MS2 run on BaAgSi (P213), La substituting for Ba, 1 in 8 finished: density of states within about 0.4 eV of the Fermi energy = 0.470 states/eV per atom
r2SCAN run on YRhAu2 (P4/mmm), neutral Rh vacancy, 32-atom cell finished: density of states within about 0.4 eV of the Fermi energy = 0.321 states/eV per atom
BEEF-vdW run on Nb₂MnPd (P4/mmm), Cu_Pd defect, 1 of 8 replaced finished: density of states within about 0.4 eV of the Fermi energy = 0.887 states/eV per atom
r2SCAN run on CoNiSi₄ (Pmmn), Pd_Co defect, 1 of 4 replaced finished: density of states within about 0.4 eV of the Fermi energy = 0.155 states/eV per atom
optPBE-vdW run on Ir₂Cu₃Al₅ (C2/m) finished: density of states within about 0.4 eV of the Fermi energy = 0.315 states/eV per atom
r2SCAN run on CaMg₂Zn₉ (C2/m), neutral V_Mg defect, 36-atom simulation cell finished: density of states within about 0.4 eV of the Fermi energy = 0.268 states/eV per atom
HSE06 run on AgIn₃Sn₂S₈ (R3m) finished: density of states within about 0.4 eV of the Fermi energy = 0.048 states/eV per atom
mTASK run on Hf₅Nb₃CN₇ (Pm), neutral Cᵢ defect, 32-atom simulation cell finished: density of states within about 0.4 eV of the Fermi energy = 0.288 states/eV per atom
PBEsol run on Pt3Ge2 (Cmcm), Sc substituting for Ge (7-fold site), 1 in 12 finished: density of states within about 0.4 eV of the Fermi energy = 0.387 states/eV per atom
r²SCAN+SOC run on Cu₁₀Sn₅Te₁₄I (P1) (remark: doubtful: the average over energy may be far from the value at the Fermi level itself, and can even change the other way) finished: density of states within about 0.4 eV of the Fermi energy = 0.238 states/eV per atom
LDA run on Hf3ZrS5Te3 (P3m1) finished: density of states within about 0.4 eV of the Fermi energy = 0.242 states/eV per atom
rev-vdW-DF2 run on L10 NbIr, Rh_Nb defect, Rh doping level: 12.5% finished: density of states within about 0.4 eV of the Fermi energy = 0.803 states/eV per atom
PBEsol run on TiFe4In (F-43m), neutral Ti vacancy, 24-atom cell (remark: doubtful) finished: density of states within about 0.4 eV of the Fermi energy = 0.878 states/eV per atom, DOS spin polarization near E_F = -11.51 %, net spin magnetization integrated over the cell = 25.98 μB, highest spin magnetic moment among all atomic sites = 1.809 μB
r2SCAN run on AuCu₄ (Immm) finished: density of states within about 0.4 eV of the Fermi energy = 0.283 states/eV per atom
HSE06 run on Cr3Si-type Nb₃Pt, Rh_Pt defect, 1 of 8 replaced finished: density of states within about 0.4 eV of the Fermi energy = 0.838 states/eV per atom
r²SCAN+rVV10+SOC run on HfNb2Mo8 (C2/m) finished: density of states within about 0.4 eV of the Fermi energy = 0.568 states/eV per atom
PBEsol run on Sc₄RhPt₂Pd (R3̄m), Al_Pt defect, 1 of 8 replaced finished: density of states within about 0.4 eV of the Fermi energy = 0.608 states/eV per atom
HSE06 run on LaPt2Zn2 (P2/m), Mg substituting for Zn, 1 in 12 finished: density of states within about 0.4 eV of the Fermi energy = 0.387 states/eV per atom
HSE06 run on Nb6MnRh (Pm-3), neutral Rh vacancy, 32-atom cell finished: density of states within about 0.4 eV of the Fermi energy = 0.704 states/eV per atom
HSE06 run on TaCrB4 (P6/mmm), Ti substituting for Cr, 1 in 4 finished: density of states within about 0.4 eV of the Fermi energy = 0.182 states/eV per atom, DOS spin polarization near E_F = 16.34 %, net spin magnetization integrated over the cell = 8.149 μB, highest spin magnetic moment among all atomic sites = 2.819 μB
N12 run on Ca3Pd2Ag (P4/mmm), Au substituting for Ag, 1 in 4 finished: density of states within about 0.4 eV of the Fermi energy = 0.420 states/eV per atom
r2SCAN run on Mn₄InCo₇Si₄ (Amm2), pair arrangement: intermediate finished: density of states within about 0.4 eV of the Fermi energy = 0.288 states/eV per atom, DOS spin polarization near E_F = 31.44 %, net spin magnetization integrated over the cell = 44.04 μB, highest spin magnetic moment among all atomic sites = 3.437 μB
r2SCAN run on WRu₃CoSi₅ (P4mm), Mn_Ru defect (next to 1 Co, 4 Ru, 8 Si and 1 W), 1 of 12 replaced finished: density of states within about 0.4 eV of the Fermi energy = 0.445 states/eV per atom
r²SCAN+SOC run on HfNbN₂ (P6̄m2), Bi_Nb defect (site 1 of 2), 1 of 12 replaced finished: density of states within about 0.4 eV of the Fermi energy = 0.285 states/eV per atom